{"compound": "HfTi2NbN4", "space_group": "No. 99", "system": "Sn substitutional on Ti (site 1 of 2), 1-in-8 replacement", "method": "r2SCAN", "mean density of states in a window of roughly ±0.4 eV centred on EF [states/eV per atom]": 0.388}
{"compound": "Sc7GaN8", "space_group": "No. 12", "system": "neutral Ga-on-Sc antisite defect (site 3 of 4), supercell of 32 atoms", "method": "r2SCAN", "mean outward displacement of first-shell atoms from the defect site [Å]": -0.016, "maximum host-atom displacement [Å]": 0.019}
{"compound": "Pt3Pd2", "space_group": "I4/mmm", "system": "(110) surface, 7.8 Å film", "method": "WC", "mean density of states in a window of roughly ±0.2 eV centred on EF [states/eV per atom]": 1.769}
{"compound": "(010)-oriented LaCu2F6 surface", "space_group": "No. 12", "system": "slab thickness = 6.1 Å", "method": "r2SCAN", "mean distance to the closest neighbouring atom [Å]": 1.969, "z_max − z_min of the slab's atomic positions [Å]": 5.674, "minimum distance between any two atoms [Å]": 1.855}
{"compound": "InGaAl2P4", "space_group": "No. 82", "method": "HISS", "calculated widest band gap in the vicinity of the Fermi level [eV]": 2.648, "calculated highest occupied to lowest unoccupied eigenvalue gap [eV]": 2.648}
{"compound": "Sn2Si5C2Ge5", "space_group": "P1", "system": "neutral C vacancy (next to 3 Si and 1 Sn), 28-atom cell, from the pure elements", "method": "SOGGA", "remark": "doubtful: it includes the strain energy of another functional's geometry", "energy of formation [eV]": -1.4}
{"compound": "w-BN", "system": "Cr substitutional on B, 1-in-24 replacement", "method": "r2SCAN", "calculated widest band gap in the vicinity of the Fermi level [eV]": 2.220, "calculated highest occupied to lowest unoccupied eigenvalue gap [eV]": 0.000, "experimental value": "undoped BN (hexagonal, P63/mmc): band gap = 6.4 eV (approximate)"}
{"compound": "(100)-oriented ZrMnPt2 surface", "space_group": "No. 119", "system": "slab thickness = 7.8 Å", "method": "HSE06", "total magnetic moment per atom [μB per atom]": 1.2}